The (100) face of calcium manganese ruthenium germanide CaMnRuGe2 (#119) (4.0 Å film) was studied in r²SCAN, where its electronic density of states near the Fermi level (within about 0.2 eV) equals 0.451 states/eV per atom, its spin polarization around the Fermi energy equals 26.27 % and its largest on-site spin moment equals 3.835 μ_B.